Simulation summary

| crystal | case | method | remark | result |
|---|---|---|---|---|
| amorphous 2:1:3 indium-gallium-zinc oxide | Zn atom (bonded to 4 O; 2.71 Å from the defect) at an O vacancy holding two H (charge +2; as one H on metal and a hydroxyl; the missing O was bonded to 3 In and 1 Zn; nearest metals In at 2.1 Å, In at 2.1 Å, Zn at 2.5 Å, In at 2.6 Å and Zn at 3.2 Å) | DFT-r2SCAN | not checked against measurements; a learned potential made the glass; without the cell's charged background, about 0.2 eV higher per unit of positive charge; with the core hole its sign may differ | Zn 1s binding energy shift in the initial-state approximation, relative to the Zn mean in the pristine film -0.05 eV; initial-state zinc 1s core-electron binding energy minus that of the same atom without the defect 0.14 eV |
| SiO2(101) (α-cristobalite, 4.9 single silanols/nm²) | band of the Hf-O stretch of O bonded to Hf and Mg (mixed with the Mg-O stretch of O bonded to Hf and Mg; one mode per cell) at the reacting site after the step Mg-O-H* + HfCl4 → Mg-O-HfCl3* + HCl (earlier: MgCp2 binds at O-H and loses Cp as CpH, then H2O replaces the grafted group's Cp with OH, releasing CpH), A_cell = 1.6 nm² | r2SCAN+rVV10 | such values missed their lab check in r2SCAN+rVV10; the product may have lower forms | wave number (harmonic) 927 cm^-1; harmonic frequency ω of the deuterated analog (D for H) 933 cm^-1 |